First-principles data

hexagonal BN(0001) on rhombohedral Y6WO12(10-11) / r2SCAN+rVV10 / W_sep 0.761 J/m2 / shortest distance across the interface 1.52 angstrom / interfacial dipole energy 0.849 eV
Im-3m Ta(110) on I4/mmm Ca2ZnN2(001), fit 3 / r2SCAN+rVV10 / shortest distance across the interface 2.04 angstrom / interfacial dipole energy 3.34 eV
P-3m1 TiTe2(0001) on P6/mmm SrPd5(10-10) / r2SCAN+rVV10 / W_sep 1.61 J/m2 / shortest distance across the interface 2.59 angstrom / contact potential Vc -0.226 eV
β-(Al0.375Ga0.625)2O3–β-(Al0.25Ga0.75)2O3 heterointerface (substrate: β-Ga2O3(−201)) / a dielectric-dependent hybrid + SOC / conduction band discontinuity ΔEc (positive if higher in β-(Al0.25Ga0.75)2O3) -0.236 eV / calculated bandgap of β-(Al0.375Ga0.625)2O3 5.73 eV / calculated bandgap of β-(Al0.25Ga0.75)2O3 5.41 eV
cubic RuAl(110) on rhombohedral KNdTe2(10-14), coincidence cell 2 / r2SCAN+rVV10 (remark: this method failed a lab check: work of separation) / W_sep 1.35 J/m2
rhombohedral Bi(0001) on tetragonal Hf5Te4(110) / r2SCAN+rVV10 / W_sep 0.525 J/m2 / shortest distance across the interface 3.13 angstrom / contact potential Vc 0.303 eV
orthorhombic Ru5Si3(010)/cubic RbF(100) Schottky contact / r2SCAN+rVV10 with HSE06 band edges (remark: this method failed a lab check: a barrier's change between two metals on one substrate) / electron barrier height 2.23 eV / hole barrier height 5.51 eV
P63/mmc La(0001) on I-42d ZnGeAs2(101) / r2SCAN+rVV10 / shortest distance across the interface 2.82 angstrom / interfacial dipole energy -1.20 eV
PtSTe on Mo0.75W0.25S2 / HSE06 with r2SCAN's spin-orbit shift / calculated bandgap of Mo0.75W0.25S2 2.06 eV / calculated bandgap of PtSTe 1.23 eV
trigonal Sm2O2S(0001) on cubic Si(111), coincidence cell 2 / r2SCAN+rVV10 / shortest distance across the interface 1.70 angstrom
Cu3Ga in contact with a-HfO2 / r2SCAN (remark: a learned potential made the glass; this method failed a lab check: effective work function on HfO₂) / EWF 4.01 eV
InTaO4(010)/Ag(111) interface / r2SCAN+rVV10 / interfacial distance 2.16 angstrom
monoclinic Ta2Se3(10-1) on tetragonal AgTaF6(001) / r2SCAN+rVV10 / shortest distance across the interface 2.50 angstrom / interfacial dipole energy -0.0783 eV
Al0.875Ga0.125P0.5625Sb0.4375–Ge heterointerface (substrate: Cd0.625Mg0.375S(110)) / HSE06 + SOC (remark: this method failed a lab check: barrier for electrons) / conduction band discontinuity ΔEc (positive if higher in Ge) -0.315 eV
Fd-3m LiGa(110) on Fm-3m Cu(110), fit 4 / r2SCAN+rVV10 / W_sep 2.36 J/m2 / shortest distance across the interface 2.42 angstrom / contact potential Vc -0.448 eV
Pnma Ir2Si(010) on P63mc AlN(11-20) / r2SCAN+rVV10 (remark: this method failed a lab check: work of separation) / W_sep 2.66 J/m2
L12 ThRh3(100) on P-AuBr(001) / r2SCAN+rVV10 (remark: this method failed a lab check: work of separation) / W_sep 1.13 J/m2
orthorhombic ZnGeN2(100)/trigonal CaMg2N2(0001) / r2SCAN+rVV10 with HSE06 band edges / valence band discontinuity ΔEv (positive if higher in ZnGeN2) -1.04 eV / conduction band discontinuity ΔEc (positive if higher in ZnGeN2) -1.08 eV
fcc Pt(110) on MAX-phase Ti2AlN(10-10), coincidence cell 3 / r2SCAN+rVV10 / W_sep 4.67 J/m2 / shortest distance across the interface 2.20 angstrom / contact potential Vc 1.37 eV
cubic SrO(100) on cubic ScNiBi(110) / r2SCAN+rVV10 / W_sep 0.861 J/m2 / shortest distance across the interface 2.01 angstrom / interfacial dipole energy -2.48 eV
rhombohedral YOF(0001) on trigonal CaSb2O6(11-20) / r2SCAN+rVV10 / W_sep 1.27 J/m2 / shortest distance across the interface 1.99 angstrom / interfacial dipole energy -1.08 eV
P63/mmc Al5C3N(0001) on P21/c SrBiO3(011) / r2SCAN+rVV10 with HSE06 band edges / valence band discontinuity ΔEv (positive if higher in Al5C3N) -0.149 eV / conduction band discontinuity ΔEc (positive if higher in Al5C3N) 1.06 eV
tetragonal TaO2(100)/orthorhombic Si2N2O(100) Schottky contact, coincidence cell 2 / r2SCAN+rVV10 with HSE06 band edges (remark: this method failed a lab check: a barrier's change between two metals on one substrate) / electron barrier height 3.42 eV / hole barrier height 3.23 eV
P63mc GaN(11-20) on P4/nmm SnO(001) / r2SCAN+rVV10 / W_sep 0.797 J/m2 / shortest distance across the interface 2.78 angstrom / interfacial dipole energy 1.19 eV